First-principles data

Formula	Symmetry	Case	Method	Remark	Electron effective mass [electron masses]
ordered In0.75Ga0.25Te0.5S0.5	No. 156	-	DFT (LDA)	doubtful: the gap is so narrow that the bands may be inverted	0.30
ordered LaAl0.5Ga0.5O3	No. 123	superlattice with a 1 + 1 repeat	PBEsol+D3	-	0.53
InYAg2Te4	No. 82	superlattice with a 1 + 1 repeat	DFT (LDA)	doubtful	0.19
ordered Ga0.5Al0.5As0.5P0.5	No. 6	superlattice with a 1 + 1 repeat	GLLB-SC	-	0.14
ordered Sn0.25Ge0.25Si0.5O2	No. 6	superlattice with a 1 + 1 repeat	DFT-r2SCAN	-	0.36
Ca4P2O	No. 139	-	revPBE	-	0.30
AlLuYLaO6	No. 146	superlattice with a 1 + 1 repeat	DFT-PBEsol	-	0.54
GaInO3 II	-	-	DFT-PBE	-	0.16
ZrBr2Cl2	No. 2	superlattice with a 1 + 1 repeat	PBE+D3(BJ)	doubtful: the k-points may have missed a band edge, or a crossing of bands	3.10
ordered BeI0.5Br1.5	No. 8	-	rev-vdW-DF2	-	0.49
Ca2Sr2As2O	No. 139	superlattice with a 1 + 1 repeat	DFT-r2SCAN	-	0.33
CdMg3Se4	Cm	-	WC	-	0.16
ordered In0.5Al0.5As0.25P0.5Sb0.25	No. 6	-	PBE+D3(BJ)	-	0.09
SnGeSTe	P4mm	-	DFT-r2SCAN	doubtful: the gap is so narrow that the bands may be inverted	0.21
SnHfGeSiO8	No. 82	superlattice with a 1 + 1 repeat	DFT-PBEsol	-	0.35
K2SeBr3Cl3	No. 160	superlattice with a 1 + 1 repeat	DFT-PBE	doubtful	0.50
NaLiTa2O6	R3	-	DFT (LDA)	doubtful	0.87
PtKCsC2	No. 13	superlattice with a 2 + 2 repeat	DFT-PBEsol	-	0.32
ordered ZnSe0.25S0.25Te0.5	No. 156	superlattice with a 1 + 1 repeat	DFT-PBE	-	0.10
CsLuSeS	P2/m	1 + 1 superlattice	BLYP	doubtful	0.49
ordered Zr0.5Ti0.5Cl4	No. 3	superlattice with a 1 + 1 repeat	vdW-DF-cx	doubtful	5.44
ordered WSSe0.75Te0.25	No. 6	-	rSCAN	-	0.45
CdPb3Se4	No. 12	-	DFT-PBEsol	doubtful	0.18
ScInGaN3	Imm2	-	WC	-	0.13